{"compound": "Ca2Ir3Al", "space_group": "P6_3/mmc, hexagonal", "method": "r²SCAN", "energy of formation [eV/atom]": -0.65}
{"compound": "Cs2RbAu3As2", "space_group": "R-3m, rhombohedral", "method": "r2SCAN+rVV10", "volume [Å³/atom]": 31.8}
{"compound": "Cs2Hg3Te2Se2", "space_group": "Iba2, orthorhombic", "method": "GGA-PBE", "volume [Å³/atom]": 38.1}
{"compound": "Ti3Co5B2", "space_group": "P4/mbm, tetragonal", "method": "GGA-PBE", "shear modulus [GPa]": 119, "Young's modulus [GPa]": 303}
{"compound": "HgIr2S4", "space_group": "Fd-3m, cubic", "method": "r²SCAN", "volume [Å³/atom]": 19.2}
{"compound": "Ba2FeAs2", "space_group": "Ibam, orthorhombic", "method": "r2SCAN+rVV10", "theoretical band gap [eV]": 0.00}
{"compound": "alpha-lithium nitridoborate", "method": "r2SCAN+rVV10", "net moment [μB/atom]": 0.00}
{"compound": "SrLaNiO4", "space_group": "I4mm, tetragonal", "method": "GGA-PBE", "volume [Å³/atom]": 13.1}
{"compound": "BaSn2", "space_group": "I4_1/amd, tetragonal", "method": "DFT-LDA", "energy of formation [eV/atom]": -0.59}
{"compound": "Fe4Co8GaGe3", "space_group": "Pm-3m", "method": "r²SCAN", "net moment [μB/atom]": 1.44}
{"compound": "CrNbO4 (chromium niobate)", "space_group": "Pnc2, orthorhombic", "method": "GGA-PBE", "net moment [μB/atom]": 0.50}
{"compound": "BaSr2MgSi2O8", "space_group": "P-3m1, trigonal", "method": "HSE", "net moment [μB/atom]": 0.00}
{"compound": "KCoFe3O7", "space_group": "P3, trigonal", "method": "PBE+U", "theoretical band gap [eV]": 0.32}
{"compound": "vacancy-ordered double perovskite cesium hexabromotellurate", "space_group": "Fm-3m, cubic", "method": "HSE", "theoretical least direct gap [eV]": 2.81}
{"compound": "Sr2GdOsO6", "space_group": "C2/m", "method": "a search for the first reaction (r2SCAN), in part estimated by learned potentials", "remark": "the crystal is unstable", "energy given off on taking up CO2 [eV per molecule]": 1.83}
{"compound": "CsCrF4", "space_group": "P-62m, hexagonal", "method": "a test of r2SCAN+U's magnetic order (no splitting calculated)", "mean altermagnetic splitting in HSE06 [eV]": 0.000}